Simulation summary

MoOCl₃* + Si(CH₃)₃* → MoOCl₂* + SiCl(CH₃)₃* on Mo(110)
functional: r2SCAN+rVV10//rev-vdW-DF2
remark: this method puts whole depositions too far uphill
ΔE_rxn (species adsorbed separately): 1.51 eV

bare cubic TaN(100), distorted, reaction Hf(MeCp)2Me(OMe) → Hf(MeCp)2(OMe)* + Me* (Hf(MeCp)2Me(OMe) = methoxo(methyl)bis(methylcyclopentadienyl)hafnium), 1.54 nm² cell
functional: RPBE//r2SCAN+rVV10
remark: not checked against measurements; a structure isn't fully relaxed; its electronic state is in doubt; the ideal slab's distortion is peculiar to this cell
energy change of reaction from isolated reactants to adsorbed products: 0.67 eV

a-SiO₂ with an OH site density of 4.1 sites/nm², reaction [C2H2N3]* + Ru(EtCp)2 → EtCp* + [C2H2N3]Ru(EtCp) (Ru(EtCp)2 = bis(ethylcyclopentadienyl)ruthenium) at a full inhibitor layer of 1,2,4-triazole (bound by triazole + OH* → C2H2N3* + H2O; 3.4 per nm²), 1.45 nm² cell
functional: HSE06-D3(BJ)//r2SCAN+rVV10
remark: not checked against measurements; one patch of a glass that a learned potential made; the by-product is still bonded; the slab has a lower form
energy of the intermediate complex still containing the by-product with respect to the isolated reactants: 1.33 eV

a-HfO₂ with an OH site density of 6.7 sites/nm², reaction O-H* + Ru(cymene)(chd) → O-Ru(cymene)(chd·H)* (Ru(cymene)(chd) = (1,3-cyclohexadiene)(p-cymene)ruthenium), 1.19 nm² cell
functional: r2SCAN+rVV10
remark: not checked against measurements; one patch of a glass that a learned potential made
energy change of reaction from isolated reactants to adsorbed products: -1.09 eV

reaction Ru(CH3C(O)CHC(CH2)O)(acac)2* → Ru(acac)2* + CH3C(O)CHC(CH2)O* on Ru(10-15), acac: acetylacetonate
functional: r2SCAN+rVV10//rev-vdW-DF2
remark: this method puts whole depositions too far uphill
ΔE_rxn (species adsorbed separately): -1.20 eV

surface reaction BH(ads) → B(ads) + H(ads) on Ir(211)
functional: RPBE//rev-vdW-DF2
remark: not checked against measurements
ΔE_rxn (species adsorbed separately): -0.40 eV

NH₂/NH-terminated amorphous Si₃N₄ (4.3 NH₂/nm², 4.3 NH/nm²), reaction Mo(cht)(CO)3 → Mo(cht)(CO)2* + CO (Mo(cht)(CO)3 = tricarbonyl(cycloheptatriene)molybdenum) at a full inhibitor layer of butanal (bound by butanal → C4H8O*; 0.9 per nm²), 1.16 nm² cell
functional: optB88-vdW//r2SCAN+rVV10
remark: not checked against measurements; its edge-sharing tetrahedra may be unusually reactive; one patch of a glass that a learned potential made; the slab has a lower form
energy change of reaction from isolated reactants to adsorbed products: -0.23 eV
reaction energy between isolated reactants and isolated products: 0.07 eV

clean copper (111) surface, reaction HfCl4 → HfCl3* + Cl* at a full inhibitor layer of pyrrole (bound by pyrrole → C4H4N* + ½ H2; 4.0 per nm²), 1.48 nm² cell
functional: r2SCAN+rVV10
remark: not checked against measurements; the inhibitors move aside, over an unknown barrier
energy change of reaction from isolated reactants to adsorbed products: -1.15 eV

H₂O_ads + O_ads → 2 OH_ads over Al₃Ta(110) with Al termination
functional: RPBE//rev-vdW-DF2
remark: not checked against measurements
ΔE_rxn (species adsorbed separately): -0.88 eV

loss of one H atom from adsorbed CH₃N(C)CH₂CH₂NCH₃ to the Al/Ni-terminated NiAl(110) surface, leaving CH₃N(C)CH₂CH₂NCH₂* and H*
functional: rev-vdW-DF2
remark: not checked against measurements
ΔE_rxn (species adsorbed separately): 0.03 eV

decomposition of adsorbed cyclo[CH(SiH₂)CHCHCHCH] into the adsorbates cyclo[CH(SiH)CHCHCHCH] and H on ScSi(010) terminated by Sc and Si (unit cell with c < a < b)
functional: RPBE//rev-vdW-DF2
remark: not checked against measurements; the program warned about an electronic state
ΔE_rxn (species adsorbed separately): 0.09 eV

the reaction COOH* → CO* + OH* on Si-terminated TaSi2(10-12)
functional: RPBE//rev-vdW-DF2
remark: not checked against measurements
ΔE_rxn (species adsorbed separately): -1.00 eV

Si₀.₅Ge₀.₅(100)-(2×1) surface, each dimer atom capped by one F, etch step (*Ge)2(*SiF)GeF → the surface without it + GeF2(g) (GeF2 leaving, with its neighbour's F), 1.22 nm² cell
functional: RPBE//r2SCAN+rVV10
remark: r2SCAN+rVV10 missed its lab check on desorption; for the first to leave a perfect terrace; one random arrangement of the alloy
overall reaction energy to the desorbed products: 3.05 eV
product desorption energy: 0.04 eV

the reaction C2H4* + O* → CH2CH* + OH* on Co(0001)
functional: rev-vdW-DF2
remark: not checked against measurements
ΔE_rxn (species adsorbed separately): 0.34 eV

SiH₃SiH₂SiH₂* → SiH₂SiH₂* + SiH₃* on Si-terminated NbSi₂(101̄2)
functional: RPBE//rev-vdW-DF2
remark: not checked against measurements; an adsorbate has partly split
ΔE_rxn (species adsorbed separately): -0.80 eV

Br atom transfer from adsorbed SiBrCl₂ to the Si-terminated (112) surface of tetragonal WSi₂, leaving SiCl₂*
functional: optB88-vdW//rev-vdW-DF2
remark: not checked against measurements
ΔE_rxn (species adsorbed separately): -0.37 eV

elementary step CH₃CH(CH₂)NCHCNC* → CH₃C(CH₂)NCHCNC* + H* on the Ni-terminated (100) surface of δ-Ni₂Si (axes b < a < c)
functional: rev-vdW-DF2
remark: not checked against measurements
ΔE_rxn (species adsorbed separately): -0.17 eV

otherwise H-covered Si(001) with a (2×1) reconstruction, reaction B2H6(g) → BH3* + BH3(g) (dissociative adsorption; one BH3 stays on the C atom) at the two atoms of one dimer (bare Si and bare C), 2.36 nm² cell
functional: HSE06-D3(BJ)//r2SCAN+rVV10
remark: not checked against measurements; other bonds change too
energy of the separated products relative to the separated reactants: -0.60 eV

clean tungsten (110) surface, reaction [C2H6N]* + HfCp2Cl2 → Cl* + [C2H6N]Hf(C5H5)2Cl (HfCp2Cl2 = dichlorobis(cyclopentadienyl)hafnium) at a full inhibitor layer of bis(dimethylamino)dimethylsilane (bound by SiMe2(NMe2)2 → SiC4H12N* + C2H6N*; 1.3 per nm²), 1.48 nm² cell
functional: rev-vdW-DF2//r2SCAN+rVV10
remark: not checked against measurements
energy change of reaction from isolated reactants to adsorbed products: -0.01 eV
reaction energy between isolated reactants and isolated products: 0.77 eV

Al(CH₃CH(CH₂)CH₃)* dissociating to Al* + CH₃CH(CH₂)CH₃* on CoAl(110) terminated by both Al and Co
functional: RPBE//rev-vdW-DF2
remark: this method puts whole depositions too far uphill
ΔE_rxn (species adsorbed separately): 1.10 eV

loss of one H atom from adsorbed CH₂N to the Ni/Si-terminated NiSi(111) surface, leaving HCN* and H*
functional: RPBE//rev-vdW-DF2
remark: not checked against measurements
ΔE_rxn (species adsorbed separately): 0.08 eV

Si₀.₇₅Ge₀.₂₅(001) 2×1 surface with spectator H adatoms away from the reaction site, its in-plane lattice fixed to that of Si (−1.0% strain), reaction Ge2H6(g) → GeH3* + GeH3* (dissociative adsorption) at the two atoms of one dimer (bare Ge and bare Ge), 2.36 nm² cell
functional: RPBE//r2SCAN+rVV10
remark: not checked against measurements; one random arrangement of the alloy; other bonds change too; the product isn't quite the equation's
energy of reaction, from isolated reactants to product: 0.17 eV

hydrogenated amorphous silicon carbonitride (SiCN:H) with 39% H (modelled as Si36N22C28H54), reaction Si-H + HBr → Si-Br + H2 of one molecule with one Si-H bond, mean over 3 typical bonds
functional: r2SCAN+rVV10
remark: this method missed its lab check on reaction energies; the glass is a bond-switching model
overall reaction energy from the separated molecule and glass to the reacted glass and gaseous by-product (negative if exothermic): -0.79 eV

stepped silicon (001)-(2×1) surface, rebonded SB edge structure, all other surface sites capped by Cl, reaction Cl* + H* → HCl(g) (recombinative desorption) at two neighbouring rebonded atoms at a step's foot (Si-Cl and Si-H), 4.73 nm² cell
functional: RPBE//r2SCAN+rVV10
remark: not checked against measurements
reaction energy ΔEr to the isolated products: 2.70 eV
ΔE_rxn (adsorbed products, before desorption): 2.67 eV
desorption energy of the gaseous product: 0.04 eV